Computed values

Calculations on Hf2ZrGeSi2N8 (C2) with AM05 (remark: doubtful: it includes the strain energy of another functional's geometry) yield an energy of mixing from HfGeSiN4 and HfZrSiN4 in the I212121 structure of 30.01 meV/atom. Calculations on KH2OCl3 (Pc) with MACE-MPA-0 (machine-learned potential) yield a volume of 24 Å³ per atom.